Computed values

Calculations on TiSiO4 (No. 119) with PBEsol+U yield a lowest zone-center optical phonon frequency (negative if imaginary) of 244.4 1/cm, an average high-frequency dielectric constant of 4.679, an isotropically averaged refractive index n(λ → ∞) of 2.163 and a double refraction (n_e − n_o) of 0.080.